CdHgSe₃Zn (space group C222₁) was studied in GGA-PBEsol, where its total energy with respect to the Imm2-ordered phase equals -0.131 meV/atom.

Within MACE-MPA-0 (machine-learned potential), AlAs₃In₂ (space group Cc) is found to have a total energy with respect to the Imm2-ordered phase of -1.708 meV/atom.